{"compound": "(111)Si/SiO₂ structure", "system": "Si atom (bonded to 4 O at 1.61 to 1.63 Å; 3.4 Å from the defect's centre; 1.7 Å into the amorphous SiO2 from the interface) at interstitial H (charge -1; 2.4 Å into the amorphous SiO2 from the interface) in a stack", "method": "PBEsol ΔSCF on HSE06 geometries", "remark": "atoms' shifts narrowly missed their lab check; one small model of the interface; a bond of the stack has broken; the frozen core made Si's shifts 12% too large in test molecules", "Si 2p binding energy shift with respect to the same atom without the defect [eV]": -0.27, "initial-state contribution to the Si 2p core-level shift relative to the same atom without the defect [eV]": -0.27, "final-state component of the Si 2p CLS vs. the same atom in the defect-free cell [eV]": 0.00}
{"compound": "HfO₂ on Si(001) with an interfacial SiO₂ layer", "system": "Si atom (bonded to 1 O at 1.62 Å and 3 Si at 2.32 to 2.35 Å; bonded to the added O; 4.7 Å into the Si from the Si/SiO2 interface at the channel's upper face) at interstitial O (charge 0; 3.5 Å into the Si from the Si/SiO2 interface at the channel's upper face) in a stack", "method": "HSE06 ΔSCF", "remark": "atoms' shifts narrowly missed their lab check; one small model of the interface; the frozen core made Si's shifts 12% too large in test molecules", "Si 2p binding energy shift with respect to the same atom without the defect [eV]": 0.52}
{"compound": "4H-SiC", "space_group": "P63mc", "system": "B on Si's site next to C on Si's site, 4H polytype, charge +1, on the Si site with 4 C at 1.88 to 1.89 Å, atom: Si with 4 C at 1.86 to 1.95 Å, 3.1 Å from the defect", "method": "HSE06 ΔSCF on r²SCAN geometries", "remark": "such values missed their lab check; the frozen core may make Si's shifts 10 to 20% too large", "Si 2p core-level shift relative to the same site in the perfect crystal [eV]": 0.62, "Si 2p binding energy minus its site-averaged value in the defect-free lattice [eV]": 0.60}
{"compound": "HfO₂/SiO₂ on (001) Si₀.₅Ge₀.₅ coherently strained to silicon", "system": "Si atom (bonded to 1 F at 1.60 Å, 1 O at 1.65 Å, 1 Si at 2.32 Å and 1 Ge at 2.33 Å; bonded to the added F; 0.8 Å into the Si0.5Ge0.5 from the Si0.5Ge0.5/SiO2 interface at the channel's upper face) at a Si dangling bond (backed by one Ge, one O and one Si) with added F (charge 0; 0.2 Å into the Si0.5Ge0.5 from the Si0.5Ge0.5/SiO2 interface at the channel's upper face) in a stack", "method": "HSE06 ΔSCF", "remark": "atoms' shifts narrowly missed their lab check; one small model of the interface; the alloy is an ordered stand-in; the frozen core made Si's shifts 12% too large in test molecules", "Si 2p CLS vs. the mean BE in the defect-free Si₀.₅Ge₀.₅ interior [eV]": 1.87}
{"compound": "HfO₂/SiO₂ on (001) Si₀.₇₅Ge₀.₂₅ coherently strained to silicon", "system": "Si atom (bonded to 1 H at 1.47 Å, 2 Si at 2.31 to 2.33 Å and 1 Ge at 2.39 Å; bonded to the added H; 1.5 Å into the Si0.75Ge0.25 from the Si0.75Ge0.25/SiO2 interface at the channel's upper face) at a Si vacancy with added 4 H (charge 0; 3.0 Å into the Si0.75Ge0.25 from the Si0.75Ge0.25/SiO2 interface at the channel's upper face) in a stack", "method": "r²SCAN ΔSCF on HSE06 geometries", "remark": "atoms' shifts narrowly missed their lab check; one small model of the interface; the alloy is an ordered stand-in; the frozen core made Si's shifts 12% too large in test molecules", "Si 2p binding energy shift with respect to the same atom without the defect [eV]": -0.01}
{"compound": "rutile GeO₂", "system": "defect pair of fluorine substituting for oxygen and silicon substituting for germanium, charge +1, atom: Si with 5 O at 1.70 to 1.77 Å and 1 F at 2.10 Å, part of the defect", "method": "r²SCAN ΔSCF", "remark": "such values missed their lab check; the frozen core may make Si's shifts 10 to 20% too large", "Si 2p core-level shift with respect to Si_Ge in the 0 charge state [eV]": 0.48, "Si 2p BE shift due to initial-state effects, relative to the Si-on-Ge defect at q = 0 [eV]": 0.40, "final-state relaxation contribution to the Si 2p BE shift (reference: Si on the Ge sublattice at charge 0) [eV]": 0.08}
{"compound": "Si3N4 on the polar faces of Al0.25Ga0.75N", "system": "Si atom (bonded to 4 N at 1.73 to 1.80 Å; 1.8 Å from the defect's centre; 1.2 Å into the amorphous Si3N4 from the interface at the N face (000-1) of Al0.25Ga0.75N) at an N dangling bond (backed by two Ga and one Al) (charge +1; 0.6 Å into the Al0.25Ga0.75N from the interface at the N face (000-1) of Al0.25Ga0.75N) in a stack", "method": "PBEsol ΔSCF on HSE06 geometries", "remark": "atoms' shifts narrowly missed their lab check; one small model of the interface; the defect has rebonded away from its first site; the frozen core made Si's shifts 12% too large in test molecules", "Si 2p binding energy shift with respect to the same atom without the defect [eV]": 0.66, "initial-state contribution to the Si 2p core-level shift relative to the same atom without the defect [eV]": 0.71, "final-state component of the Si 2p CLS vs. the same atom in the defect-free cell [eV]": -0.05}
{"compound": "orthorhombic-phase (100) Hf₀.₅Zr₀.₅O₂ on top of a-SiO₂", "system": "Si atom (bonded to 4 O at 1.56 to 1.87 Å; 1.6 Å from the defect's centre; 4.6 Å into the amorphous SiO2 from the interface) at an O vacancy (charge +2; 5.7 Å into the amorphous SiO2 from the interface) in a stack", "method": "PBEsol ΔSCF on HSE06 geometries", "remark": "atoms' shifts narrowly missed their lab check; one small model of the interface; the alloy is an ordered stand-in; includes a wider rearrangement of the stack; the frozen core made Si's shifts 12% too large in test molecules", "Si 2p binding energy shift with respect to the same atom without the defect [eV]": 1.76, "initial-state contribution to the Si 2p core-level shift relative to the same atom without the defect [eV]": 1.90, "final-state component of the Si 2p CLS vs. the same atom in the defect-free cell [eV]": -0.14}
{"compound": "β-Ga₂O₃", "space_group": "C2/m", "system": "defect pair of beryllium substituting for gallium and silicon substituting for gallium, charge 0, on the Ga site with 4 O at 1.84 to 1.87 Å, atom: Si with 4 O at 1.64 to 1.67 Å, part of the defect", "method": "PBEsol ΔSCF on r²SCAN geometries", "remark": "such values missed their lab check; the frozen core may make Si's shifts 10 to 20% too large", "Si 2p core-level shift with respect to Si_Ga in the +1 charge state [eV]": -0.39}
{"compound": "monoclinic HfO2", "space_group": "P21/c", "system": "Si on Hf's site next to interstitial Cu, charge -1, atom: Si with 3 O at 1.68 to 1.73 Å and 1 Cu at 2.16 Å, part of the defect", "method": "PBEsol ΔSCF on r²SCAN geometries", "remark": "such values missed their lab check; the frozen core may make Si's shifts 10 to 20% too large", "Si 2p core-level shift with respect to Si_Hf in the 0 charge state [eV]": -2.55}
{"compound": "a-SiO₂/1L-MoS₂ heterostructure", "system": "Si atom (bonded to 4 O at 1.57 to 1.77 Å; 3.4 Å from the defect's centre; 4.5 Å into the amorphous SiO2 from the interface) at an O vacancy (charge +2; 2.7 Å into the amorphous SiO2 from the interface) in a stack", "method": "r²SCAN ΔSCF on HSE06+D3(BJ) geometries", "remark": "atoms' shifts narrowly missed their lab check; one small model of the interface; atoms move off their sites; not converged with the cell's size; the frozen core made Si's shifts 12% too large in test molecules", "ΔE_B(Si 2p) referenced to the average line position inside the a-SiO₂ layer without the defect [eV]": 1.63}
{"compound": "Si3N4 on Si(001)", "system": "Si atom (bonded to 3 N at 1.71 to 1.80 Å and 1 Si at 2.26 Å; 2.3 Å from the defect's centre; 3.6 Å into the amorphous Si3N4 from the interface) at an N vacancy (charge -1; 3.2 Å into the amorphous Si3N4 from the interface) in a stack", "method": "PBEsol ΔSCF on HSE06 geometries", "remark": "atoms' shifts narrowly missed their lab check; one small model of the interface; the frozen core made Si's shifts 12% too large in test molecules; includes this model's interface dipole", "Si 2p core-level shift relative to the mean binding energy inside defect-free Si [eV]": 1.11, "Si 2p core-level shift in the initial-state approximation, relative to the average for atoms inside the silicon in the absence of the defect [eV]": 0.11, "Si 2p XPS shift, screening part (ref. average peak position inside defect-free silicon) [eV]": 1.00}